Calculated properties

- Y2PtGa2 (C2/m), (010) surface, 4.3 Å film: r2SCAN mean distance to the nearest neighbour 2.647 Å, distance between the film's outermost nuclei 3.015 Å, shortest distance between two atoms 2.477 Å
- D1a MoNi4, (101)-oriented surface, film 11.9 angstroms in thickness: r2SCAN mean distance to the nearest neighbour 2.444 Å, distance between the film's outermost nuclei 11.11 Å, shortest distance between two atoms 2.396 Å
- NbSnS4 (C2/m), sheet, 2 layers: r2SCAN+D3(BJ) mean distance to the nearest neighbour 2.473 Å, height between the outermost atoms 8.697 Å, mean spacing of the layers 5.782 Å
- Pr2Pt2In, (100)-cut slab, roughly 8 Å in thickness, outermost Pr sites occupied by La: PBEsol mean distance to the nearest neighbour 2.868 Å, height between the outermost atoms 6.457 Å, distance from a replaced site to the nearest atom of the rest of the film 2.923 Å
- hexagonal ScAgGa (P-62m), (10-10)-oriented surface, film 6.4 angstroms in thickness: r2SCAN mean distance to the nearest neighbour 2.723 Å, distance between the film's outermost nuclei 4.753 Å, shortest distance between two atoms 2.661 Å
- CdI2-type VBr2, free-standing 2D crystal, thickness 1 layer: HSE06+D3 (remark: not the ground state) mean distance to the nearest neighbour 2.649 Å, height between the outermost atoms 2.934 Å, lattice constant a 3.820 Å
- Sr3Pd2As3 (Cmcm), (001) surface, 7.9 Å film: r2SCAN mean distance to the nearest neighbour 2.743 Å, distance between the film's outermost nuclei 6.148 Å, shortest distance between two atoms 2.489 Å
- orthorhombic NiO2F (C222_1), (110)-oriented surface, film 11.9 angstroms in thickness: PBEsol mean distance to the nearest neighbour 1.577 Å, distance between the film's outermost nuclei 12.95 Å, shortest distance between two atoms 1.240 Å